First-principles data

- bare (110) face of tungsten, HfCl4 adsorbed on a full inhibitor layer of benzoic acid (bound by PhCOOH → C7H5O2* + ½ H2; 2.0 per nm²), less one molecule per cell,, cell footprint 1.48 nm²: transition-state theory on optB88-vdW//r2SCAN+rVV10 (remark: not checked against measurements; with estimated vibrations) activation energy of non-dissociative desorption at 250 °C (Arrhenius) 3.12 eV, log10 k_des (k_des in s⁻¹) for desorption of the intact molecule at 150 °C -18.8, log10 k_des (k_des in s⁻¹) for desorption of the intact molecule at 250 °C -11.7, log10 k_des (k_des in s⁻¹) for desorption of the intact molecule at 350 °C -6.9
- bare Ru(0001), TaCl5 adsorbed on a full inhibitor layer of (dimethylamino)trimethylsilane (bound by SiMe3(NMe2) → SiC5H14N* + ½ H2; 1.9 per nm²), less one molecule per cell,, 1.57 nm² cell: transition-state theory on r2SCAN+rVV10 (remark: not checked against measurements; with estimated vibrations) activation energy of non-dissociative desorption at 400 °C (Arrhenius) 4.23 eV, log10(ν_des / s⁻¹) for desorption of the intact molecule at 400 °C 18.0, log10 k_des (k_des in s⁻¹) for desorption of the intact molecule at 250 °C -22.7, log10 k_des (k_des in s⁻¹) for desorption of the intact molecule at 400 °C -13.6, log10 k_des (k_des in s⁻¹) for desorption of the intact molecule at 550 °C -7.9
- amorphous HfO₂ with 6.7 OH/nm², (dimethylamino)dimethyl(3,3,3-trifluoropropyl)silane adsorbed, cell footprint 1.19 nm²: transition-state theory on ωB97M-V//r2SCAN+rVV10 (remark: not checked against measurements; one patch of a glass that a learned potential made) activation energy of non-dissociative desorption at 250 °C (Arrhenius) 1.38 eV, log10 k_des (k_des in s⁻¹) for desorption of the intact molecule at 150 °C 3.7, log10 k_des (k_des in s⁻¹) for desorption of the intact molecule at 250 °C 6.9, log10 k_des (k_des in s⁻¹) for desorption of the intact molecule at 350 °C 9.0, log10 k_des (k_des in s⁻¹) for desorption of the intact molecule at 450 °C 10.5
- clean TiC(100) surface, tricarbonyl(2,3-dimethylbutadiene)ruthenium adsorbed, cell footprint 1.21 nm²: transition-state theory on r2SCAN+rVV10 (remark: not checked against measurements) activation energy of non-dissociative desorption at 250 °C (Arrhenius) 2.03 eV, log10(ν_des / s⁻¹) for desorption of the intact molecule at 250 °C 21.3, log10 k_des (k_des in s⁻¹) for desorption of the intact molecule at 150 °C -2.8, log10 k_des (k_des in s⁻¹) for desorption of the intact molecule at 250 °C 1.8, log10 k_des (k_des in s⁻¹) for desorption of the intact molecule at 350 °C 4.9, log10 k_des (k_des in s⁻¹) for desorption of the intact molecule at 450 °C 7.2
- clean TiN(100) surface, bis(ethylcyclopentadienyl)ruthenium adsorbed on a full inhibitor layer of 2,2,6,6-tetramethyl-3,5-heptanedione (enol) (bound by Hthd → C11H19O2* + ½ H2; 1.7 per nm²), less one molecule per cell,, cell footprint 1.78 nm²: transition-state theory on rev-vdW-DF2//r2SCAN+rVV10 (remark: not checked against measurements; with estimated vibrations) activation energy of non-dissociative desorption at 250 °C (Arrhenius) 1.06 eV, log10 k_des (k_des in s⁻¹) for desorption of the intact molecule at 150 °C 5.6, log10 k_des (k_des in s⁻¹) for desorption of the intact molecule at 250 °C 8.1, log10 k_des (k_des in s⁻¹) for desorption of the intact molecule at 350 °C 9.7
- amorphous SiO₂ with 4.1 OH/nm², H2 adsorbed on a full inhibitor layer of butyltrihydroxysilane (bound by Si(nBu)(OH)3 + H* → SiC4H11O2* + H2O; 2.8 per nm²), cell footprint 1.45 nm²: transition-state theory on ωB97M-V//r2SCAN+rVV10 (remark: r2SCAN+rVV10 missed its lab check on layers' densities and losses; one patch of a glass that a learned potential made; the slab has a lower form) activation energy of non-dissociative desorption at 250 °C (Arrhenius) 0.00 eV, log10 k_des (k_des in s⁻¹) for desorption of the intact molecule at 150 °C 12.5, log10 k_des (k_des in s⁻¹) for desorption of the intact molecule at 250 °C 12.5, log10 k_des (k_des in s⁻¹) for desorption of the intact molecule at 350 °C 12.5, log10 k_des (k_des in s⁻¹) for desorption of the intact molecule at 450 °C 12.5
- amorphous Si3N4 with 4.3 NH2 and 4.3 NH per nm², carrying the product of Ru(PhEt)(Et-chd) → Ru(PhEt)* + Et-chd, H2 adsorbed, 1.16 nm² cell: transition-state theory on ωB97M-V//r2SCAN+rVV10 (remark: not checked against measurements; includes a rearrangement of the surface; one patch of a glass that a learned potential made; the precursor's own reaction is doubtful; the reference surface relaxed to a lower form; the slab has a lower form) activation energy of non-dissociative desorption at 250 °C (Arrhenius) 0.12 eV, log10 k_des (k_des in s⁻¹) for desorption of the intact molecule at 150 °C 10.9, log10 k_des (k_des in s⁻¹) for desorption of the intact molecule at 250 °C 11.2, log10 k_des (k_des in s⁻¹) for desorption of the intact molecule at 350 °C 11.4, log10 k_des (k_des in s⁻¹) for desorption of the intact molecule at 450 °C 11.5
- amorphous Al₂O₃ with no terminating surface groups, tetrakis(tert-butoxo)hafnium adsorbed, cell footprint 1.11 nm²: transition-state theory on optB88-vdW//r2SCAN+rVV10 (remark: not checked against measurements; crowded by its periodic images; one patch of a glass that a learned potential made) activation energy of non-dissociative desorption at 250 °C (Arrhenius) 3.87 eV, log10 k_des (k_des in s⁻¹) for desorption of the intact molecule at 150 °C -22.9, log10 k_des (k_des in s⁻¹) for desorption of the intact molecule at 250 °C -14.0, log10 k_des (k_des in s⁻¹) for desorption of the intact molecule at 350 °C -8.1, log10 k_des (k_des in s⁻¹) for desorption of the intact molecule at 450 °C -3.8
- bare (111) face of copper, tricarbonyl(trimethylenemethane)ruthenium adsorbed on a full inhibitor layer of 1,3-diisopropylimidazol-2-ylidene (bound by IiPr → IiPr*; 1.3 per nm²), less one molecule per cell,, cell footprint 1.48 nm²: transition-state theory on optB88-vdW//r2SCAN+rVV10 (remark: not checked against measurements; with estimated vibrations) activation energy of non-dissociative desorption at 250 °C (Arrhenius) 0.56 eV, log10 k_des (k_des in s⁻¹) for desorption of the intact molecule at 150 °C 11.4, log10 k_des (k_des in s⁻¹) for desorption of the intact molecule at 250 °C 12.7
- wz-CoO(0001) with 5.7 bridging OH nm⁻², as a model of the native oxide on cobalt, HfCl4 adsorbed on a full inhibitor layer of (dimethylamino)trimethylsilane (bound by SiMe3(NMe2) + H* → SiC3H9* + C2H7N; 2.8 per nm²), less one molecule per cell,, cell footprint 1.40 nm²: transition-state theory on r2SCAN+rVV10 (remark: not checked against measurements; with estimated vibrations) activation energy of non-dissociative desorption at 250 °C (Arrhenius) 3.25 eV, log10(ν_des / s⁻¹) for desorption of the intact molecule at 250 °C 17.9, log10 k_des (k_des in s⁻¹) for desorption of the intact molecule at 150 °C -20.8, log10 k_des (k_des in s⁻¹) for desorption of the intact molecule at 250 °C -13.4, log10 k_des (k_des in s⁻¹) for desorption of the intact molecule at 350 °C -8.4
- amorphous RuO₂ film on Ru(0001) bearing 3.8 OH/nm² (model of the native oxide on Ru), isopropoxodimethylaluminium adsorbed, cell footprint 1.57 nm²: transition-state theory on r2SCAN+rVV10 (remark: not checked against measurements; a lower, reacted state exists; one patch of a glass that a learned potential made; the adsorbed molecule has a nearly broken bond; the reference surface relaxed to a lower form) activation energy of non-dissociative desorption at 250 °C (Arrhenius) 2.87 eV, log10(ν_des / s⁻¹) for desorption of the intact molecule at 250 °C 21.0, log10 k_des (k_des in s⁻¹) for desorption of the intact molecule at 150 °C -13.2, log10 k_des (k_des in s⁻¹) for desorption of the intact molecule at 250 °C -6.6, log10 k_des (k_des in s⁻¹) for desorption of the intact molecule at 350 °C -2.2, log10 k_des (k_des in s⁻¹) for desorption of the intact molecule at 450 °C 1.0